[r2SCAN] L12 AuCu3, (111) slab, slab thickness = 6.4 Å: specific surface energy = 1.3 J m⁻²
[rigid-ion Morse (force field)] orthorhombic Zn2SiO4 in Pbam, no. 55, (010) slab, slab thickness = 9.4 Å: specific surface energy = 1.6 J m⁻²